First-principles data

Formula & Symmetry & Method & Result \\
\hline
RaGa2Sb2O7 & R32 & r2SCAN shifted to the HSE06 gap & refractive index at 589 nm (E ⊥ c) 1.90; index of refraction along c at a wavelength of 589 nm 1.82 \\
orthorhombic Rb3Al2(PO4)3 & No. 36 & r²SCAN & electron density-of-states effective mass 0.51 m_0; effective density of states for electrons at T = 300 K 9.3e+18 cm^-3; splitting between the lowest and second-lowest conduction bands 1.78 eV; mdh* 30 m_0; effective density of states in the valence band at 300 K 4.2e+21 cm^-3; energy offset between the first and second valence bands 0.00 eV \\